According to PBE, Ni21C6Sb2 [Fm-3m] has a calculated E_CBM − E_VBM over the mesh k-points only (may exceed the true Eg, taken as 0 if below 0.1 eV) of 0.00 eV.

At the PBE+U level, Ba3MnNiO6 [C2/c] shows a calculated E_CBM − E_VBM over the mesh k-points only (may exceed the true Eg, taken as 0 if below 0.1 eV) of 0.54 eV.

According to PBE+U, SrLaFe3O7 [Cmm2] has a calculated E_CBM − E_VBM over the mesh k-points only (may exceed the true Eg, taken as 0 if below 0.1 eV) of 2.72 eV.

At the PBE+U level, LiNiMo2O8 [C2/c] shows a calculated E_CBM − E_VBM over the mesh k-points only (may exceed the true Eg, taken as 0 if below 0.1 eV) of 0.00 eV.

According to PBE, Dy4Rh6CoSi6 [Im-3m] (remark: 4f levels left out) has a calculated E_CBM − E_VBM over the mesh k-points only (may exceed the true Eg, taken as 0 if below 0.1 eV) of 0.00 eV.

According to PBE, Tb2FeC4 [Ibam] (remark: 4f levels left out) has a calculated E_CBM − E_VBM over the mesh k-points only (may exceed the true Eg, taken as 0 if below 0.1 eV) of 0.00 eV.

At the r2SCAN level, Cs2RbVO3 [P2_1/c] shows a calculated E_CBM − E_VBM over the mesh k-points only (may exceed the true Eg, taken as 0 if below 0.1 eV) of 0.49 eV.

According to PBE+U, Ag2MnFeF7 [Imma] has a calculated E_CBM − E_VBM over the mesh k-points only (may exceed the true Eg, taken as 0 if below 0.1 eV) of 1.09 eV.

According to PBE+U, NaSbVO4 [P4_322] has a calculated E_CBM − E_VBM over the mesh k-points only (may exceed the true Eg, taken as 0 if below 0.1 eV) of 0.24 eV.

At the PBE+U level, EuPd4Si4 [I4/m] shows a calculated E_CBM − E_VBM over the mesh k-points only (may exceed the true Eg, taken as 0 if below 0.1 eV) of 0.00 eV.

According to r2SCAN, MnFeCO4 [Pnma] has a calculated E_CBM − E_VBM over the mesh k-points only (may exceed the true Eg, taken as 0 if below 0.1 eV) of 1.03 eV.

According to PBE+U, Ca2GdGaAs3 [Pnma] has a calculated E_CBM − E_VBM over the mesh k-points only (may exceed the true Eg, taken as 0 if below 0.1 eV) of 0.00 eV.

At the PBE+U level, PdZnCr4O8 [F-43m] shows a calculated E_CBM − E_VBM over the mesh k-points only (may exceed the true Eg, taken as 0 if below 0.1 eV) of 0.00 eV.

According to PBE+U, Eu3Ga3Sn4 [I-43d] has a calculated E_CBM − E_VBM over the mesh k-points only (may exceed the true Eg, taken as 0 if below 0.1 eV) of 0.00 eV.

At the r2SCAN level, Rb2KMn2F7 [I4/mmm] shows a calculated E_CBM − E_VBM over the mesh k-points only (may exceed the true Eg, taken as 0 if below 0.1 eV) of 3.36 eV.

According to PBE, Dy7Mn4HgGa12 [P4/m] (remark: 4f levels left out) has a calculated E_CBM − E_VBM over the mesh k-points only (may exceed the true Eg, taken as 0 if below 0.1 eV) of 0.00 eV.

At the r2SCAN level, La4Ti2VO12 [P-1] shows a calculated E_CBM − E_VBM over the mesh k-points only (may exceed the true Eg, taken as 0 if below 0.1 eV) of 0.71 eV.

At the r2SCAN level, PbNi2TlF9 [C2/c] shows a calculated E_CBM − E_VBM over the mesh k-points only (may exceed the true Eg, taken as 0 if below 0.1 eV) of 0.66 eV.

At the PBE+U level, BaMnP2O7 [P-1] shows a calculated E_CBM − E_VBM over the mesh k-points only (may exceed the true Eg, taken as 0 if below 0.1 eV) of 4.08 eV.

At the r2SCAN level, Ba3CoMnO6 [R-3c] shows a calculated E_CBM − E_VBM over the mesh k-points only (may exceed the true Eg, taken as 0 if below 0.1 eV) of 0.00 eV.

At the r2SCAN level, MnVO2F4 [P3_1] shows a calculated E_CBM − E_VBM over the mesh k-points only (may exceed the true Eg, taken as 0 if below 0.1 eV) of 0.90 eV.

According to r2SCAN, Rb4Cu3VF12 [I4/mmm] has a calculated E_CBM − E_VBM over the mesh k-points only (may exceed the true Eg, taken as 0 if below 0.1 eV) of 0.00 eV.

According to PBE+U, Rb4MgMn3F12 [Im-3m] has a calculated E_CBM − E_VBM over the mesh k-points only (may exceed the true Eg, taken as 0 if below 0.1 eV) of 3.76 eV.

At the PBE+U level, MgNi3Si2O8 [P-3m1] shows a calculated E_CBM − E_VBM over the mesh k-points only (may exceed the true Eg, taken as 0 if below 0.1 eV) of 3.76 eV.